Li2IBr (I-42d), shells: Br 4p I 5p; PBE-1/2 on Br 4p and I 5p; excess of the least direct gap over the band gap in PBE-1/2 on Br 4p and I 5p: 0.00 eV